r2SCANh gives CuAcOS (space group P4/nmm, No. 129) a net magnetic moment of 0.00 μB/atom. r²SCAN gives HfK2S3 (space group Fddd, No. 70) a net magnetic moment of 0.00 μB/atom. r²SCAN predicts that PrBS3 (space group C2/c, No. 15) (remark: 4f moments left out) has a net magnetic moment of 0.00 μB/atom. r2SCAN+rVV10 gives BiSnK (space group P6_3mc, No. 186) a net magnetic moment of 0.00 μB/atom. r²SCAN predicts that NiMg3As2 (space group P-3m1, No. 164) has a net magnetic moment of 0.00 μB/atom. r²SCAN predicts that NbNdNaKO5 (space group P4/nmm, No. 129) (remark: 4f moments left out) has a net magnetic moment of 0.00 μB/atom. HSEsol gives BaLi2SiSe4 (space group P3_121, No. 152) a net magnetic moment of 0.00 μB/atom. r²SCAN predicts that RhAl3 (space group P63/mmc) has a net magnetic moment of 0.00 μB/atom.